Calculated properties

| compound | system | functional | remark | infrared intensity I_⊥ (per cell, field perpendicular to the surface plane) [km/mol] |
|---|---|---|---|---|
| amorphous InGaZnO4 with 6.9 OH per nm² | band of the Si-O stretch of O bonded to Ga and Si (one mode per cell) at the reacting site before the step O-H* + O-SiH2(NEt2)* → (O)2SiH2* + HNEt2 (earlier: SiH2(NEt2)2 binds at O-H and loses NEt2 as HNEt2), 1.2 nm² cell | DFT-PBEsol | not checked against measurements; one small patch, and a learned potential made the glass | 14 |